First-principles data

alpha-Al2O3 (R-3c, #167), complex formed by a nitrogen substitutional on oxygen and the oxygen vacancy (NO–VO), overall spin moment 1 μB when the defect charge is 0, 0 μB when it is -1 | HSE06 (remark: such values missed their lab check) | emission linewidth at 0 K for electron capture by the 0 charge state 0.73 eV | emission FWHM at 0 K for hole capture in charge state -1 0.76 eV
Ge, complex formed by a substitutional arsenic atom and a lattice vacancy (AsGe–VGe), overall spin moment 1 μB when the defect charge is -2, 0 μB when it is -3 | HISS (remark: such values missed their lab check) | emission linewidth at 0 K for electron capture by the -2 charge state 0.10 eV
tetragonal rutile SnO2, gold substitutional on tin (AuSn), overall spin moment 0 μB when the defect charge is +1, 1 μB when it is 0 | HISS (remark: such values missed their lab check) | emission FWHM at 0 K for hole capture in charge state 0 0.60 eV
CdTe, titanium substitutional on cadmium (TiCd), overall spin moment 1 μB when the defect charge is +1, 2 μB when it is 0 | DD-r2SCAN (remark: such values missed their lab check) | emission linewidth at 0 K for electron capture by the +1 charge state 0.15 eV | emission FWHM at 0 K for hole capture in charge state 0 0.15 eV